DFT results

Mn₂Cu₂Al₃ (Cmmm)
functional: r²SCAN
energy of formation: -0.23 eV per atom

KNa₂SnF₈ (P2/m)
functional: r²SCAN
energy of formation: -2.70 eV per atom

Ba₇Nb₄MoO₂₀ (P3m1)
functional: r²SCAN
energy of formation: -3.11 eV per atom

Ca₄Mg₃ (P6/mmm)
functional: r²SCAN
energy of formation: -0.03 eV per atom

HoGa₆ (P4/nbm)
functional: r²SCAN
energy of formation: -0.34 eV per atom

Pt5In (C2/m)
functional: r²SCAN
energy of formation: -0.26 eV per atom

ScRhSn (P-62m)
functional: r²SCAN
energy of formation: -0.90 eV per atom

C₂₀H₁₄O₁₀Zn (P1̄)
functional: r²SCAN+rVV10
energy of formation: -0.49 eV per atom

Hf₃Ag₅ (P4/mmm)
functional: r²SCAN
energy of formation: 0.00 eV per atom

AgCuInF₆ (C2/c)
functional: r²SCAN
energy of formation: -2.08 eV per atom

Na₂TlTiBr₆ (P1)
functional: r²SCAN+U+rVV10
energy of formation: -1.44 eV per atom

Na₂CuAlF₇ (Imma)
functional: r²SCAN+U
energy of formation: -3.04 eV per atom